Computed values

RuAl (CsCl prototype), Σ5 (310)[001] symmetric tilt GB, Ni on Al site, one solute atom per 0.84 nm²; PBEsol (remark: not checked against measurements); segregation energy at the most stable site, relative to a substitutional site in bulk RuAl (negative = favorable segregation) -0.58 eV
substitutional Cl on the Al site at the RuAl(110)/Ti(0001) coincidence interface, one solute atom per 1.26 nm², matched at 10:18 surface cells, rotated by 5.3°, Ti strained by -2.2% and -4.2%; r2SCAN (remark: not checked against measurements; an idealized interface, with no sites tried inside the Ti); segregation energy at the most stable site, relative to a substitutional site in bulk RuAl (negative = favorable segregation) -1.23 eV
Mn substituting for Ru at the metastable form of the coincidence interface of RuAl(110) with O-terminated α-quartz SiO2(0001), substituting for Ru 0.6 Å from the interface plane, one solute atom per 1.26 nm², matched at 10:6 surface cells, rotated by 0°, SiO2 strained by 1.1% and -1%; r2SCAN (remark: not checked against measurements; an idealized interface, with no sites tried inside the SiO2; the partner has distorted; the clean interface may be only metastable; the host has moments that may be an artifact; the interface was relaxed in a higher electronic state); segregation energy relative to a substitutional site in bulk RuAl (negative = favorable segregation) -1.05 eV
S on the Al site at the coincidence interface between RuAl(110) and Ti-terminated TiN(111), one solute atom per 1.64 nm², matched at 13:21 surface cells, rotated by 11.3°, TiN strained by 1.7% and -1.2%; PBEsol (remark: not checked against measurements; an idealized interface, with no sites tried inside the TiN); segregation energy at the most stable site, relative to a substitutional site in bulk RuAl (negative = favorable segregation) -1.14 eV
S_Al substitutional defect at the coincidence-site interface of RuAl(110) and Ta-terminated WC-structured TaN(0001), one solute atom per 1.51 nm², matched at 6:10 surface cells, rotated by 24.7°, TaN strained by 1.6% and -0.5%; RPBE (remark: not checked against measurements; an idealized interface, with no sites tried inside the TaN); segregation energy at the most stable site, relative to a substitutional site in bulk RuAl (negative = favorable segregation) -1.11 eV